crystal  space group  case  method  result  expt.
fluorite-type CoSi2  Fm-3m  -  GFN1-xTB (tight binding)  modulus of rigidity (Hill average) 43.76 GPa; Young's modulus (Voigt–Reuss–Hill average) 121.1 GPa; elastic stiffness constant C11 217.0 GPa; elastic stiffness constant C12 151.4 GPa; elastic stiffness constant C44 53.06 GPa  Young's modulus = 160 GPa, C11 = 225 GPa (single crystal, 298 K, ultrasonic), C12 = 138 GPa (single crystal, 298 K, ultrasonic), C44 = 84 GPa (single crystal, 298 K, ultrasonic)
Ga3AlN4  P3m1  -1.2% biaxial strain in the (10-10) plane  GFN1-xTB (tight binding)  energy relative to the unstrained structure 2.318 meV/atom; mean in-plane stress σ_∥ (positive = tensile) -2.445 GPa  -